Calculated properties

We ran PBEsol+U on the uranium rhenium oxide UReO6 in P4/mmm, no. 123 (remark: doubtful: it includes the strain energy of another functional's geometry) and found that its energy of mixing from UO3 and ReO3 in the Pm-3m structure is 155.8 meV/atom.